Measurements on MgNb2O6 (magnocolumbite, Pbcn) find a density of 4.99 g/cm³.
Q: What does r2SCAN meta-GGA give for MgNb2O6 (C2/m)?
A: The D_calc is 4.56 g/cm³, the E_hull (compound itself excluded from the hull) is 73 meV per atom and the cohesive energy of the solid is 6.43 eV/atom.